{"formula": "reaction Ru(PhEt)(chd)* → Ru(cyclo[C(CHCH3)CHCHCHCHCH])(chd)* + H* on Ru(0001) precovered with 7.5 NH per nm²", "case": "1.59 nm² cell, PhEt: ethylbenzene, chd: 1,3-cyclohexadiene", "xc": "r2SCAN+rVV10//rev-vdW-DF2", "remark": "the same calculation in rev-vdW-DF2 missed its lab check on clean surfaces' barriers; it binds differently on the clean surface", "coverage-induced shift of the transition-state energy from its clean-surface value, both relative to the gas phase [eV]": 1.14}